- SrAuZn (C2/m): DFT (r2SCAN) width of hyperbolic range 0.00 eV, mean interband ε2 from 800 to 2500 nm 29
- Sc3RhAu2 (P4/mmm): DFT (r2SCAN) width of hyperbolic range 0.00 eV, mean interband ε2 from 800 to 2500 nm 23
- CaMgPd4Sn2 (R-3m): DFT (r2SCAN) width of hyperbolic range 0.00 eV, mean interband ε2 from 800 to 2500 nm 11
- Zn3GaAl3 (P63/m): DFT (r2SCAN) width of hyperbolic range 0.00 eV, mean interband ε2 from 800 to 2500 nm 90
- Mg2Cu2Al (Immm): DFT (r2SCAN) width of hyperbolic range 0.00 eV, mean interband ε2 from 800 to 2500 nm 41
- Pd9SnBi2 (P4/mmm): DFT (r2SCAN) width of hyperbolic range 0.00 eV, mean interband ε2 from 800 to 2500 nm 31
- Zr2NiAl (P-1): DFT (r2SCAN) width of hyperbolic range 0.00 eV, mean interband ε2 from 800 to 2500 nm 49
- AgSn2 (I4/mcm): DFT (r2SCAN) width of hyperbolic range 0.00 eV, mean interband ε2 from 800 to 2500 nm 68
- Mg3In12Bi (P4/mmm): DFT (r2SCAN) width of hyperbolic range 0.00 eV, mean interband ε2 from 800 to 2500 nm 96
- HfNbMo2 (P4/mmm): DFT (r2SCAN) width of hyperbolic range 0.00 eV, mean interband ε2 from 800 to 2500 nm 44
- BaCa3Pt (Pmn2_1): r²SCAN+rVV10 width of hyperbolic range 0.00 eV, mean interband ε2 from 800 to 2500 nm 33
- Fe7Al2 (P-3m1): DFT (r2SCAN) width of hyperbolic range 0.00 eV, mean interband ε2 from 800 to 2500 nm 30
- CaYRhAg (P4mm): DFT (r2SCAN) width of hyperbolic range 0.00 eV, mean interband ε2 from 800 to 2500 nm 27
- SrNi2Cu4 (I4/mmm): DFT (r2SCAN) width of hyperbolic range 0.00 eV, mean interband ε2 from 800 to 2500 nm 42
- Mg2ZnGa2 (Amm2): DFT (r2SCAN) width of hyperbolic range 0.00 eV, mean interband ε2 from 800 to 2500 nm 40
- SrIrAl5 (P4/mmm): DFT (r2SCAN) width of hyperbolic range 0.00 eV, mean interband ε2 from 800 to 2500 nm 27
- LaAg8Al4 (I4/mmm): DFT (r2SCAN) width of hyperbolic range 0.00 eV, mean interband ε2 from 800 to 2500 nm 42
- Ba2Au4AlSn3 (P-4m2): DFT (r2SCAN) width of hyperbolic range 0.00 eV, mean interband ε2 from 800 to 2500 nm 25
- La2IrAuZn4 (Amm2): DFT (r2SCAN) width of hyperbolic range 0.00 eV, mean interband ε2 from 800 to 2500 nm 34
- ScHfPd2Al4 (Amm2): DFT (r2SCAN) width of hyperbolic range 0.00 eV, mean interband ε2 from 800 to 2500 nm 31
- La2MnZnN (P4/mmm): DFT (r2SCAN) width of hyperbolic range 0.00 eV, mean interband ε2 from 800 to 2500 nm 41
- CaMgPdGa2 (Imm2): DFT (r2SCAN) width of hyperbolic range 0.00 eV, mean interband ε2 from 800 to 2500 nm 26
- Sr2Cu3Ge5 (Ibam): DFT (r2SCAN) width of hyperbolic range 0.00 eV, mean interband ε2 from 800 to 2500 nm 33
- BaYPd8B2 (P6/mmm): DFT (r2SCAN) width of hyperbolic range 0.00 eV, mean interband ε2 from 800 to 2500 nm 41
- La2AuZn7 (P-4m2): DFT (r2SCAN) width of hyperbolic range 0.00 eV, mean interband ε2 from 800 to 2500 nm 39
- Ca3Mg2Al9 (Immm): DFT (r2SCAN) width of hyperbolic range 0.00 eV, mean interband ε2 from 800 to 2500 nm 35
- ErPdAl (P-62m): DFT (r2SCAN) width of hyperbolic range 0.00 eV, mean interband ε2 from 800 to 2500 nm 31
- Zn2GaAl (P4/mmm): DFT (r2SCAN) width of hyperbolic range 0.00 eV, mean interband ε2 from 800 to 2500 nm 32
- Ca2Rh3ZnGe4 (P-4m2): DFT (r2SCAN) width of hyperbolic range 0.00 eV, mean interband ε2 from 800 to 2500 nm 41
- Ag2Zn5 (R-3m): DFT (r2SCAN) width of hyperbolic range 0.00 eV, mean interband ε2 from 800 to 2500 nm 28
- CaNiAl3 (Pnma): DFT (r2SCAN) width of hyperbolic range 0.00 eV, mean interband ε2 from 800 to 2500 nm 42